Computed values

Task: estimate the HSE06 on r2SCAN+rVV10 geometries result for polar orthorhombic (Pca21) ZrO2 with Ge on 6.25% of the cation sites ((111) film, equibiaxial strain +2%, one SQS realization, cell contents Zr30Ge2O64) (remark: not checked against measurements; the polar phase is strongly distorted).
Answer: theoretical bandgap (counting any defect levels) 5.49 eV

Q: What does PBE0-D3(BJ)//ωB97X-D3(BJ) give for the gas-phase dissociative ionization e⁻ + tBuOH → CH3C(CH2)(CH3)OH⁺ (rearranged) + H + 2 e⁻ (parent molecule: tert-butanol)?
A: The thermodynamic threshold (T = 0 K) is 9.99 eV.

Q: What does dielectric-dependent range-separated hybrid r2SCAN give for a vacancy of S in free-standing monolayer MoS2 (2H) under 2% biaxial compression (remark: a charge is only barely stable; such values missed their lab check)?
A: The charge-state transition level (0/+1) referenced to the VBM is 0.01 eV, the charge-state transition level (0/+1) under the CBM is 3.00 eV and the vacuum-aligned ε(+1/0) is -6.56 eV.

Q: What does LAK on r2SCAN geometries give for an In atom (bonded to 5 O; to 6 O without the defect; 2.29 Å from the defect) at an O vacancy (charge 0; the missing O was bonded to 4 In; nearest metals In at 1.9 Å, In at 2.1 Å, In at 2.3 Å, In at 2.3 Å and In at 3.4 Å) in In-Ga-Zn oxide (amorphous, 10:1:1 metal atomic ratio) (remark: such values missed their lab check, which had only other elements; a learned potential made the glass)?
A: The ¹¹⁵In NQCC (C_Q) is 155 MHz.

Q: What does ωB97X-D3(BJ) give for gaseous GeH3(SMe) (name: (methanethiolato)germane)?
A: The zero-point energy is 1.718 eV.

Task: estimate the optB88-vdW//rev-vdW-DF2 result for Ru(Me-amd)2(CO)2 adsorbed on Ru/Si-terminated CsCl-type RuSi(110) (Me-amd: N,N'-dimethylacetamidinate) (remark: the same calculation in rev-vdW-DF2 missed its lab check).
Answer: adsorption energy (negative values indicate binding) -1.11 eV and formation energy E_f with respect to solid ruthenium and gaseous CH4, NH3, H2O and H2 11.57 eV

Task: estimate the transition-state theory on rev-vdW-DF2//r2SCAN+rVV10 result for MoCl5 adsorbed on a full inhibitor layer of butylphosphonic acid (bound by BuPO3H2 + OH* → PC4H10O3* + H2O; 0.7 per nm²) on methylated amorphous SiO2 with 2.8 Si-CH3/nm² and 1.4 OH/nm² (model of SiOCH) (1.45 nm² surface unit cell, gas-phase pressure of 10 Pa) (remark: not checked against measurements; one patch of a glass that a learned potential made; the slab may have a lower form; with estimated vibrations).
Answer: common logarithm of the fraction of sites occupied by the intact molecule at equilibrium at 400 °C, disregarding reactions -4.1

Task: estimate the r2SCAN + T-matrix and Boltzmann transport result for As replacing P in B3 AlP (defect conc. 1E20/cm³, charge 0) (remark: this method missed its lab check).
Answer: average inverse relaxation time for phonon-defect scattering at 1 THz (mass term only) 0.096 ns⁻¹, average inverse relaxation time for phonon-defect scattering at 1.5 THz (mass term only) 0.60 ns⁻¹, average inverse relaxation time for phonon-defect scattering at 2 THz (mass term only) 2.6 ns⁻¹, average inverse relaxation time for phonon-defect scattering at 3 THz (mass term only) 43 ns⁻¹, average inverse relaxation time for phonon-defect scattering at 4 THz (mass term only) 60 ns⁻¹ and average inverse relaxation time for phonon-defect scattering at 6 THz (mass term only) 30 ns⁻¹

Q: What does PBEsol + Landauer transport give for Al at the Σ7 (21-30)[0001] STGB in hcp Ru (substituted for Ru, areal solute concentration 3.28 atoms/nm²) (remark: the same calculation in r2SCAN missed its lab check on pure metals' clean boundaries; may not be converged)?
A: The solute-induced increase in specific grain boundary resistance is 0.186 fΩ m², the resistance-area product is 0.766 fΩ m², the R̄ is 52.7 % and the ballistic Landauer conductance per unit area is 0.6887 ×10¹⁵ S/m².

Q: What does LAK on r2SCAN geometries give for an O atom (bonded to 1 In, 1 Ga and 1 Zn at 1.83 to 2.11 Å) in In-Ga-Zn oxide (amorphous, 2:1:2 metal atomic ratio) (defect-free quenched configuration #1) (remark: such values missed their lab check; a learned potential made the glass)?
A: The ¹⁷O quadrupole coupling C_Q (eQV_zz/h) is 4.64 MHz.

Task: estimate the r2SCAN ΔSCF on r2SCAN+rVV10 geometries result for a surface Zr atom (bonded to 6 O, and to N of the adsorbate; 1.5 Å below the adsorbate-free surface's top heavy atom) beside reacted Hf(NEtMe)4 (turned into C12H33HfN4 (with H from the slab, on O and Zr)) on hydroxylated monoclinic ZrO2(-111), with 4.5 bridging OH per nm² (coverage 0.75 per nm²) (remark: its lab check passed, but had no case like this; other products may be lower; less sure for a transition metal in a compound).
Answer: Zr 3d5/2 relative binding energy (substrate line set to zero) 0.11 eV, ΔBE_initial(Zr 3d5/2) vs. substrate peak 0.21 eV and final-state term of ΔEB(Zr 3d5/2) relative to the substrate peak -0.10 eV

Q: What does RPBE give for MnP-type NiSi with W substituted on Si sites at the (011) twin boundary (solute coverage of one atom per 0.66 nm²) (remark: not checked against measurements)?
A: The minimum segregation energy over all sites, relative to a substitutional site in bulk NiSi (negative if bound) is -0.05 eV.

Q: What does GGA-PBEsol give for wurtzite-structure AlN with 41.7% of its cation sites occupied by Er (fully relaxed, single Al28Er20N48 SQS, single domain) (remark: not checked against measurements)?
A: The elastic constant C11 is 233 GPa, the elastic constant C12 is 126 GPa, the elastic constant C13 is 123 GPa, the elastic constant C33 is 184 GPa and the elastic constant C44 is 71 GPa.

Task: estimate the HSE result for the Zn–vacancy complex (Zn(Al)–v(N)) in wurtzite AlN (space group #186) (ground-state configuration in each charge state) (remark: not checked against measurements).
Answer: charge-state transition level (0/+1) referenced to the VBM 1.44 eV, pressure dependence of the (+1/0) level above EV, d(ET − EV)/dP -29 meV/GPa and shift per unit pressure of the (+1/0) trap depth measured from the conduction band edge, EC − ET 73 meV/GPa

Q: What does PBEsol on HSE06 geometries give for C on N's site next to a vacancy of N in Si2N2O (space group Cmc21) (charge -1, spin 1/2, about C1 symmetry, nucleus: N with 3 Si at 1.69 to 1.74 Å, 1.72 Å from the atom with the most spin)?
A: The isotropic hyperfine parameter A_iso of ¹⁴N is 15.6 MHz, the dipolar hyperfine coupling T of ¹⁴N (A∥ = A_iso + 2T) is 1.65 MHz, the ¹⁴N nuclear quadrupole coupling constant is -1.78 MHz and the net spin within the atom's Voronoi cell is 0.034 electrons.

Task: estimate the HSE06 on r2SCAN geometries result for a Ga atom (bonded to 4 O at 1.83 to 1.90 Å) in amorphous InGaZnO4 of low density (5.53 g/cm³) (defect-free, quenched sample 8) (remark: such values missed their lab check; a learned potential made the glass).
Answer: ⁷¹Ga C_Q -24.5 MHz

Q: What does HSE give for an indium–oxygen divacancy (v(In)–v(O)) in c-In2O3 (charge 0, spin 1/2, on the In site with 6 O at a mean 2.19 Å, about C1 symmetry, nucleus: In with 6 O at 2.11 to 2.22 Å, 4.66 Å from the atom with the most spin) (remark: this charge is never the stable one; the isotropic part lacks core polarization)?
A: The smallest-magnitude principal value of the ¹¹⁵In hyperfine tensor is -10.8 MHz, the ¹¹⁵In A-tensor principal component (middle in magnitude) is -12.2 MHz and the ¹¹⁵In HFC tensor principal value of greatest magnitude is -12.4 MHz.

Q: What does HSE06 ΔSCF on r2SCAN+rVV10 geometries give for a C atom (in a molecule with no bond to the surface; bonded to H, O and 2 C) of intact adsorbed iPrOH on hydroxylated α-Al2O3(0001) surface with 15.3 bridging OH groups per nm² (adsorption density 0.73 nm⁻²) (remark: not checked against measurements)?
A: The core-level C 1s binding-energy shift (relative to C bonded to H, O and 2 C in gaseous iPrOH) is -1.08 eV.

Task: estimate the r2SCAN+rVV10//rev-vdW-DF2 result for the reaction CH3CHNCH3* → CH3CNCH3* + H* on Sc/Si-terminated ScSi(010) (axes c < a < b) (remark: not checked against measurements; the program warned about an electronic state).
Answer: ΔE_rxn (species adsorbed separately) -0.01 eV

Q: What does HSE06 on r2SCAN+rVV10 geometries give for Sn-substituted rutile TiO2 (1 Sn_Ti per 8-f.u. cell) (C2/m phase, (110) film, biaxial strain of -2%) (remark: not checked against measurements)?
A: The theoretical bandgap is 3.60 eV.

Task: estimate the optB88-vdW//rev-vdW-DF2 result for SiH2Br2 on the silicon-terminated (021) surface of C49-phase TiSi2 (lattice parameters a < c < b) (remark: the same calculation in rev-vdW-DF2 missed its lab check on binding energies; some starts fell apart, so it may be short-lived).
Answer: ΔG_ads (harmonic approximation, 200 °C, 10 Pa) 0.75 eV, ΔG_ads (harmonic approximation, 300 °C, 10 Pa) 0.99 eV and ΔG_ads (harmonic approximation, 400 °C, 10 Pa) 1.23 eV

Task: estimate the scalar-relativistic r2SCAN result for an isolated pair of neutral Ti and Pd atoms (lowest electronic state found).
Answer: HOMO energy at 1.2 Å -3.20 eV, HOMO energy at 1.3 Å -3.34 eV, HOMO energy at 1.4 Å -3.43 eV, HOMO energy at 1.5 Å -3.49 eV, HOMO energy at 1.6 Å -3.55 eV and HOMO energy at 1.8 Å -3.59 eV

Task: estimate the DLPNO-CCSD(T)/CBS//B3LYP-D4 plus ωB97M-V/SMD solvation result for the aqueous cleavage of the Si-Si bond of SiH3-SiH3 (a cluster model of silicon) by water (helped by NH3) (3 additional explicit H₂O, etchant at 1 mol L⁻¹, associative reaction path) (remark: this method missed its lab check).
Answer: ΔG(separated reactants → reactant complex) at 25 °C 31.0 kJ mol⁻¹, ΔG_TS1 referenced to the separate reactants (Si–O bond making and H transfer, T = 25 °C) 88.7 kJ mol⁻¹, Gibbs energy change from the separated reactants to the first intermediate (adduct) at 25 °C 82.4 kJ mol⁻¹, ΔG_TS2 (Si-Si breaking, T = 25 °C, relative to the free reactants) 92.8 kJ mol⁻¹, relative free energy of the bond-cleaved second intermediate bearing a new group on its center (25 °C, sum of isolated reactants set to zero) 74.6 kJ mol⁻¹ and ΔG‡ for H transfer via TS3 measured from the separated reactants at 25 °C 75.5 kJ mol⁻¹

Task: estimate the G0W0 from r2SCAN + r2SCAN relaxation energies result for Zn replacing Ta in anosovite-type N5Ta3 (occupying 8f with 6 N neighbours at an average 2.09 Å) (remark: not converged with the cell's size; not checked against measurements).
Answer: charge-state transition level (0/+1) referenced to the VBM 0.94 eV

Q: What does r2SCAN+rVV10 give for 3-hexyne adsorbed on amorphous Si3N4 with 4.3 NH2 and 4.3 NH per nm² (undissociated, 0.86 molecules/nm²) (remark: one small patch, and a learned potential made the glass; the surface is metastable, as it has a lower form; at best metastable, as a reacted form is lower in r2SCAN+rVV10)?
A: The d_min(C_ads···H_surf), nonbonded is 2.42 Å.

Q: What does B2GP-PLYP-D3(BJ)//ωB97X-D3(BJ) give for the gas-phase dissociative electron attachment e⁻ + GeCp2 → GeCp + Cp⁻ (remark: not checked against measurements)?
A: The thermodynamic threshold (T = 0 K) is 1.05 eV.

Task: estimate the r2SCAN-D4//ωB97X-D3(BJ) result for the gas-phase ion-pair formation e⁻ + ClO3F → ClO3⁺ + F⁻ + e⁻ (remark: not checked against measurements).
Answer: thermodynamic threshold (T = 0 K) 10.42 eV

Task: estimate the r2SCAN ΔSCF result for an O atom (bonded to 3 Hf at 2.09 to 2.15 Å; 4.3 Å into the amorphous HfO2 from the electrode's outer plane) in a stack of TaN(001)/a-HfO2/TaN(001) MIM structure with 4.8 added oxygen atoms per nm² (remark: atoms' shifts narrowly missed their lab check; one small model of the interface; the stack has a lower, rebuilt form; the oxide's binding energies are probably too high).
Answer: binding energy of the oxygen 1s core level from the Fermi energy, calibrated using one experimental line 530.76 eV

Q: What does ωB97X-D3(BJ) give for the vapor-phase conversion of MoOF4 and SiCl3 into MoOF3 and SiCl3F by an abstraction mechanism?
A: The transition-state entropy at 298 K and 1 bar (relative to the separated reactants, doublet path) is -165.6 J/(mol K) and the zero-point contribution to the transition-state enthalpy (relative to the separated reactants, doublet path) is 0.1 kJ/mol.

Q: What does ωB97M-V//r2SCAN+rVV10 give for OH adsorbed on CH3-terminated Si(111), with one CH3 on each top Si atom (undissociated, 0.87 molecules/nm²) (remark: not checked against measurements; a bond of the surface opens)?
A: The E_ads (negative for stable adsorption) is -1.43 eV.

Task: estimate the ωB97M-V//ωB97X-D3(BJ) result for the gas-phase dissociative electron attachment e⁻ + Si(allyl)H3 → Si(allyl)H2⁻ (rearranged) + H (remark: not checked against measurements).
Answer: thermodynamic threshold (T = 0 K) 2.48 eV

Q: What does GGA-PBEsol give for the band of the symmetric Si-C stretch of CH3 bonded to Si (one mode per cell) at the reacting site after the step Ge-H* + SiMe3(NMe2) → Ge-SiMe3* + HNMe2 on dimerized Ge(100) slab (2×1 reconstruction, one terminal H per dimer atom) (1.3 nm² surface cell) (remark: the product may have lower forms)?
A: The bond length averaged over the stretching bonds is 1.875 Å.